Calculated properties

We ran r2SCAN on C on O's site next to N on O's site in HfZrO4 (Pc) (polar orthorhombic phase, Hf and Zr in alternate (001) planes, charge +1, on the O site with 2 Hf at 2.12 to 2.24 Å and 2 Zr at 2.15 to 2.26 Å and the O site with 2 Hf at 2.13 to 2.25 Å and 2 Zr at 2.13 to 2.26 Å) (remark: such values missed their lab check, which had only other elements) and found that its zirconium 3d initial-state core-level shift (CLS) in binding energy with respect to the pristine crystal, for the one atom with the lower value among 2 inequivalent types 2.1 Å from the center of the defect is -0.87 eV, its initial-state Zr 3d core-level binding energy shift relative to the pristine crystal for an atom 2.1 Å from the defect center (higher value of 2 inequivalent site types at that distance) is -0.50 eV, its Hf 4f E_B(defective) − E_B(pristine) in the initial-state picture for an atom 3.0 Å from the defect centre is 0.40 eV, its hafnium 4f initial-state core-level shift (CLS) in binding energy with respect to the pristine crystal, for the one atom with the lower value among 2 inequivalent types 3.1 Å from the center of the defect is 0.11 eV and its initial-state Hf 4f core-level binding energy shift relative to the pristine crystal for an atom 3.1 Å from the defect center (higher value of 2 inequivalent site types at that distance) is 0.31 eV.
We ran RPBE//rev-vdW-DF2 on *SiCl4 → *SiCl3 + *Cl on C54-TiSi2(111) (Si-terminated) and found that its apparent activation energy relative to the gas-phase reactant is 1.13 eV.
We ran PBEsol + Landauer transport on the L12 Al3Sc(111) / about 5 Å of melt-quenched TiN / L12 Al3Sc(111) junction (the lowest in energy of 3 small samples, listed from the bottom up, close-packed rows parallel, the two leads aligned) (remark: the same calculation in r2SCAN missed its lab check on sharp joins of pure metals; a learned potential made the glass; the film has reacted with the leads) and found that its area-specific resistance is 4.45 fΩ m², its average reflection probability R is 70.6 % and its ballistic Landauer conductance per unit area is 0.1589 ×10¹⁵ S/m².
When cyclopentadiene on the Ru(0001) surface is calculated with r2SCAN+rVV10//rev-vdW-DF2 (remark: the same calculation in rev-vdW-DF2 missed its lab check on binding energies), the G_ads (harmonic), 10 Pa, 200 °C is -1.41 eV, the G_ads (harmonic), 10 Pa, 300 °C is -1.13 eV and the G_ads (harmonic), 10 Pa, 400 °C is -0.86 eV.
When Rh_2 cluster on the bare buckled-dimer Ge(100) surface in its p(2×2) cell (lowest-energy structure found, surface reactions included) is calculated with r2SCAN+rVV10 (remark: this method missed its lab check; may include a change of the surface itself; an atom lies within the surface; it reacts with the surface, and a lower structure may well be missing), the energy per atom relative to the bulk metal is 0.36 eV and the per-atom atomization energy of the supported cluster, to free atoms and the bare surface is 5.43 eV.
We ran HSE06 on nitrogen substituting for oxygen in amorphous indium gallium zinc oxide (In:Ga:Zn = 2:1:2) (per-site values, averaged) (remark: a learned potential made the glass; not checked against measurements, and a related check on crystals missed) and found that its (+1/-1) transition level above the valence band is 1.67 eV.
We ran HSE06 on the oxygen–hafnium complex (O_{i}–Hf_{In}) in InGaZnO4 (IGZO) (P2/m) (Ga and Zn ordered in rows, charge +2, spin 1/2, on the In site with 6 O at a mean 2.19 Å, about Cs symmetry, nucleus: O with 1 Zn at 2.03 Å, 1 Hf at 2.17 Å and 2 In at 2.17 to 2.19 Å, 2.67 Å from the atom with the most spin, mean of 2 alike) and found that its isotropic ¹⁷O hyperfine constant A_iso is -4.18 MHz, its anisotropic part b of the ¹⁷O hyperfine interaction (A∥ = a_iso + 2b) is -2.99 MHz, its net spin within the atom's Voronoi cell is 0.016 electrons, its local s-channel spin population (PAW-sphere projection) is 0.001 electrons and its p-orbital spin population in the atom's PAW sphere is 0.014 electrons.
When the gas-phase dissociative ionization e⁻ + SiMe3(nPr) → SiMe3⁺ + nPr + 2 e⁻ is calculated with ωB97M-V//ωB97X-D3(BJ) (remark: not checked against measurements), the thermochemical threshold at 0 K is 9.91 eV.
We ran LAK on r2SCAN geometries on phosphorus-doped 4H-SiC (P6_3mc) with [P_C] = 7.6×10²⁰ cm⁻³ (1.56% of that sublattice) (r2SCAN cell dimensions of the dopant-free crystal, periodic neutral dopants, h site 4-fold coordinated by Si, local point group 3m, spin-orbit effects excluded) (remark: not checked against measurements; another form is close in energy, and other methods may prefer it) and found that its valence-band shift ΔE_v relative to the undoped crystal, aligned at the host cores is -0.003 eV, its VBM spectral weight is 98 %, its percentage contribution of phosphorus to the valence band maximum (VBM) is 2.2 %, its CBM shift upon doping, with host-core alignment is -0.104 eV, its Bloch character retained by the conduction band edge is 94 % and its P character of the CBM is 2.0 %.
We ran r2SCAN+rVV10 on the reaction Si-C + NH3 → Si-NH2 + H-C of one molecule with one Si-C bond in hydrogenated amorphous silicon carbonitride (SiCN:H) with 21% H (modelled as Si46N32C26H28) (at one 1.96 Å bond picked for a low transition state, with the attacked Si bonded to 1 H and 3 C, and the leaving C to 4 Si at angles of 87°, 99° and 117° to the bond) (remark: this method missed its lab check on reaction energies; the glass is a bond-switching model; this glass's gap and easiest reactions may be those of defects) and found that its Gibbs free energy of reaction at 25 °C with each gas at 1 bar is -0.15 eV, its Gibbs free energy of reaction at 400 °C with each gas at 1 bar is 0.46 eV and its Gibbs free energy of reaction at 900 °C with each gas at 1 bar is 1.23 eV.
When an N atom (bonded to O, and to 3 Ir of the surface) of intact adsorbed NO on Ir(111) (clean surface) (adsorbate coverage of 0.98 per nm²) is calculated with RPBE ΔSCF on r2SCAN+rVV10 geometries (remark: not checked against measurements), the ΔBE(N 1s) vs. N bonded to 3 H in gas-phase NH3, after adding the work function Φ of the adsorbate-free surface is 0.37 eV.
When the reaction H(surface) + HI(g) → I(surface) + H2(g) on H-capped Si(100)-(2×1) dimer surface, one H per dimer atom, after I substitution of 0.8 H per square nanometre (in-plane supercell area: 1.18 nm2) is calculated with r2SCAN+rVV10 (remark: this method missed its lab check on metals), the ΔE_r averaged over coverage from 0 to this value is -0.96 eV.